First-principles data

According to transition-state theory on rev-vdW-DF2//r2SCAN+rVV10 (no better than guessing on published processes), the initial uptake of bis(ethylcyclopentadienyl)ruthenium after the inhibitor benzotriazole (100 Pa; a layer with a one-molecule gap in each cell wherever it stays) on bare Ru(0001) versus amorphous SiO2 with 4.1 OH per nm² (precursor at 10 Pa) (remark: this method missed its lab check on sticking probabilities; first steps on ideal surfaces, not a film's selectivity; one patch of a glass that a learned potential made; the slab has a lower form; this approach missed its lab check on selectivity; uptake on Ru(0001) may be too high; uptake on SiO2 may be too low) has a log10 of the Ru(0001)/SiO2 uptake rate ratio at 250 °C of 17.3 and a log10 of the Ru(0001)/SiO2 uptake rate ratio at 350 °C of 14.9.